Ni₂Rh₂Zn (#12); r²SCAN; mean Bader atomic volume of nickel 11.0 Å³; mean Bader atomic volume of rhodium 14.9 Å³; mean Bader atomic volume of zinc 10.5 Å³
Ta₂Co₃Ir₃ (#47); r²SCAN; mean Bader atomic volume of tantalum 11.8 Å³; mean Bader atomic volume of cobalt 11.1 Å³; mean Bader atomic volume of iridium 17.3 Å³
Ba₆Er₂Ga₄O₁₅ (#13); r²SCAN; mean Bader atomic volume of barium 23.7 Å³; mean Bader atomic volume of erbium 12.4 Å³; mean Bader atomic volume of gallium 9.1 Å³; mean Bader atomic volume of oxygen 15.4 Å³
Sc₄PtGa₃ (#25); r²SCAN; mean Bader atomic volume of scandium 12.1 Å³; mean Bader atomic volume of platinum 29.3 Å³; mean Bader atomic volume of gallium 25.6 Å³
RaAg₂GeS₄ (#121); r²SCAN; mean Bader atomic volume of silver 22.6 Å³; mean Bader atomic volume of radium 29.8 Å³; mean Bader atomic volume of germanium 12.6 Å³; mean Bader atomic volume of sulfur 27.0 Å³
V₅CoRu₆ (#65); r²SCAN; mean Bader atomic volume of vanadium 9.2 Å³; mean Bader atomic volume of cobalt 10.8 Å³; mean Bader atomic volume of ruthenium 17.1 Å³
Ti₅Rh₄Zn (#123); r²SCAN; mean Bader atomic volume of titanium 10.0 Å³; mean Bader atomic volume of rhodium 20.2 Å³; mean Bader atomic volume of zinc 17.7 Å³
PbFeP₂O₇ (#14); r2SCAN+U; mean Bader atomic volume of lead 21.0 Å³; mean Bader atomic volume of iron 10.9 Å³; mean Bader atomic volume of phosphorus 2.8 Å³; mean Bader atomic volume of oxygen 15.2 Å³
BiMn₇O₁₂ (#8); r2SCAN+U; mean Bader atomic volume of bismuth 16.0 Å³; mean Bader atomic volume of manganese 8.2 Å³; mean Bader atomic volume of oxygen 11.4 Å³
Rb₃CeAc₂Se₆ (#12); r2SCAN+rVV10; mean Bader atomic volume of rubidium 29.5 Å³; mean Bader atomic volume of cerium 21.9 Å³; mean Bader atomic volume of actinium 26.2 Å³; mean Bader atomic volume of selenium 42.7 Å³
AlBr₃ (#14); r2SCAN+rVV10; mean Bader atomic volume of aluminum 5.5 Å³; mean Bader atomic volume of bromine 40.8 Å³
PdIn₂ (#70); r²SCAN; mean Bader atomic volume of palladium 19.3 Å³; mean Bader atomic volume of indium 21.1 Å³
BaAgZnF₆ (#5); r²SCAN; mean Bader atomic volume of silver 15.7 Å³; mean Bader atomic volume of barium 26.6 Å³; mean Bader atomic volume of zinc 8.6 Å³; mean Bader atomic volume of fluorine 16.2 Å³
Y₂Zr₄Zn₃N₃ (#15); r²SCAN; mean Bader atomic volume of yttrium 16.1 Å³; mean Bader atomic volume of zirconium 14.7 Å³; mean Bader atomic volume of zinc 24.0 Å³; mean Bader atomic volume of nitrogen 13.3 Å³
Zr₂Ni₁₇ (#166); r²SCAN; mean Bader atomic volume of zirconium 13.4 Å³; mean Bader atomic volume of nickel 11.5 Å³
Tl₂ZnBr₃Cl (#11); r2SCAN+rVV10; mean Bader atomic volume of thallium 31.8 Å³; mean Bader atomic volume of zinc 12.8 Å³; mean Bader atomic volume of bromine 35.4 Å³; mean Bader atomic volume of chlorine 33.8 Å³
Cs₃Sr₂NpSe₆ (#12); r2SCAN+rVV10; mean Bader atomic volume of cesium 38.7 Å³; mean Bader atomic volume of strontium 19.9 Å³; mean Bader atomic volume of neptunium 19.8 Å³; mean Bader atomic volume of selenium 40.2 Å³
ScMo₂Mn₉ (#5); r²SCAN; mean Bader atomic volume of scandium 11.6 Å³; mean Bader atomic volume of molybdenum 18.2 Å³; mean Bader atomic volume of manganese 14.3 Å³
BaSr5Au4 (C2/m); r²SCAN; mean Bader atomic volume of barium 30.5 Å³; mean Bader atomic volume of strontium 26.8 Å³; mean Bader atomic volume of gold 44.6 Å³
K₃Pm₃NpS₈ (#166); r2SCAN+rVV10; mean Bader atomic volume of potassium 21.5 Å³; mean Bader atomic volume of promethium 18.6 Å³; mean Bader atomic volume of neptunium 19.2 Å³; mean Bader atomic volume of sulfur 34.7 Å³
Mg₂CoRhAs₂ (#72); r²SCAN; mean Bader atomic volume of magnesium 6.1 Å³; mean Bader atomic volume of cobalt 12.9 Å³; mean Bader atomic volume of rhodium 19.2 Å³; mean Bader atomic volume of arsenic 26.5 Å³
VCoB (Cmcm); r²SCAN; mean Bader atomic volume of vanadium 8.6 Å³; mean Bader atomic volume of cobalt 12.2 Å³; mean Bader atomic volume of boron 8.2 Å³
Ac₂MgGa₇ (#115); r²SCAN; mean Bader atomic volume of actinium 26.8 Å³; mean Bader atomic volume of magnesium 7.2 Å³; mean Bader atomic volume of gallium 22.7 Å³
KSnAs (P63mc); r2SCAN+rVV10; mean Bader atomic volume of potassium 22.9 Å³; mean Bader atomic volume of tin 35.5 Å³; mean Bader atomic volume of arsenic 34.6 Å³
Rb2ReI2Br4 (I4/m); r2SCAN+rVV10; mean Bader atomic volume of rubidium 28.9 Å³; mean Bader atomic volume of rhenium 15.7 Å³; mean Bader atomic volume of iodine 44.9 Å³; mean Bader atomic volume of bromine 36.7 Å³
EuMg₃Ge₃ (#63); r²SCAN; mean Bader atomic volume of europium 21.9 Å³; mean Bader atomic volume of magnesium 7.2 Å³; mean Bader atomic volume of germanium 37.6 Å³
Na₃In₃HfS₈ (#166); r²SCAN; mean Bader atomic volume of sodium 9.4 Å³; mean Bader atomic volume of indium 14.9 Å³; mean Bader atomic volume of hafnium 12.2 Å³; mean Bader atomic volume of sulfur 30.8 Å³
Mg₃Pt₁₂Cu (#123); r²SCAN; mean Bader atomic volume of magnesium 4.9 Å³; mean Bader atomic volume of platinum 17.9 Å³; mean Bader atomic volume of copper 10.0 Å³
Ir₂Te₃ (#167); r²SCAN; mean Bader atomic volume of iridium 20.7 Å³; mean Bader atomic volume of tellurium 25.1 Å³
Li₂SnBr₆ (#148); r2SCAN+rVV10; mean Bader atomic volume of lithium 3.8 Å³; mean Bader atomic volume of tin 14.5 Å³; mean Bader atomic volume of bromine 36.1 Å³
YBi₂InO₆ (#14); r²SCAN; mean Bader atomic volume of yttrium 12.2 Å³; mean Bader atomic volume of bismuth 18.1 Å³; mean Bader atomic volume of indium 11.7 Å³; mean Bader atomic volume of oxygen 13.9 Å³
Yb₂Au₃In₅ (#36); r²SCAN; mean Bader atomic volume of ytterbium 17.5 Å³; mean Bader atomic volume of gold 27.2 Å³; mean Bader atomic volume of indium 22.4 Å³